DFT results

When Sb2As2Se5I2 [C2, monoclinic] is calculated with r2SCAN+rVV10, the energy of formation is -0.21 eV per atom.
When LiHf2N3 [C2/m] is calculated with optB86b-vdW, the energy of formation is -1.69 eV per atom.
We ran r2SCAN+rVV10 on BeLi2F4 [Fd-3m, cubic] and found that its energy of formation is -3.35 eV per atom. When BeLi2F4 (R-3) is measured, the formation enthalpy is -2274 kJ/mol (298 K).
We ran r²SCAN on Tc4ZrSc [P6_3mc, hexagonal] and found that its energy of formation is -0.35 eV per atom.
When ZnLi2TeS [P3m1, trigonal] is calculated with r²SCAN, the energy of formation is -1.08 eV per atom.
We ran HSE06 on AlGaO3 [R32, rhombohedral] and found that its energy of formation is -2.53 eV per atom.
We ran r²SCAN on TiPb3O6 [P4bm, tetragonal] and found that its energy of formation is -1.78 eV per atom.
We ran r2SCAN+U on Li3Ni5FeO9 [C2/m] and found that its energy of formation is -1.50 eV per atom.
We ran HSE06 on Ga2InAsP2 [Imm2, orthorhombic] and found that its energy of formation is -0.42 eV per atom.
We ran optB86b-vdW on Sr3Ag2O4Cl2 [I4/mmm, tetragonal] and found that its energy of formation is -1.98 eV per atom.
When glaserite-type MoTl2O4 is calculated with r²SCAN, the energy of formation is -1.67 eV per atom.
We ran r²SCAN on Nb2O5 [I-4, tetragonal] and found that its energy of formation is -2.88 eV per atom. Experiment gives Nb2O5 (phase not stated) a formation enthalpy of -1905 kJ/mol (298 K).
When PtFeP6 [C2/m, monoclinic] is calculated with r²SCAN, the energy of formation is -0.51 eV per atom.
We ran r2SCAN+rVV10 on Cd2CeO2F4 [P-3m1, trigonal] and found that its energy of formation is -2.80 eV per atom.
We ran r²SCAN on cubic BaPbO3 [Pm-3m] and found that its energy of formation is -1.90 eV per atom.
We ran r²SCAN on ZnNiCaSi2 [I-4m2, tetragonal] and found that its energy of formation is -0.49 eV per atom.